Compound; System; Functional; Remark; Harmonic wavenumber [cm-1]; Harmonic wavenumber (³⁰Si in place of ²⁸Si at the defect's Si) [cm-1]
cubic indium oxide; In-site Si adjacent to O-site F, charge +2, C1 symmetry, local vibrational mode: the 4th highest of 5, mainly a stretch of O-Si; r2SCAN meta-GGA; its lab check passed, but had no case like this; 704; 699